{"compound": "rhombohedral ordered In0.8Al0.2P", "space_group": "R3m", "method": "GFN1-xTB (tight binding)", "elastic constant C44 [GPa]": 23.75, "Poisson's ratio (Hill average)": 0.328, "Vickers hardness (empirical estimate) [GPa]": 3.955, "longitudinal speed of sound in a polycrystal [km/s]": 4.947, "transverse speed of sound in a polycrystal [km/s]": 2.501, "elastic Debye temperature [K]": 283.9}
{"compound": "WS3", "space_group": "Pm-3m", "system": "-1.2% biaxial strain in the (111) plane", "method": "r²SCAN", "volume [Å³/atom]": 25}
{"compound": "trigonal ordered TaReSe0.5Te3.5", "space_group": "P3m1", "system": "at a pressure of 3 GPa", "method": "rVV10", "volume [Å³/atom]": 25}
{"compound": "cubic PbMgLi2", "space_group": "Fm-3m", "method": "GGA-PBEsol", "density of states within about 0.2 eV of the Fermi level [states/eV per atom]": 0.245, "mean Fermi velocity [10⁵ m/s]": 8.641, "Drude plasma energy (mean over directions) [eV]": 5.023, "resistivity times mean free path, ρλ (mean over directions) [10⁻¹⁶ Ω m²]": 17.93}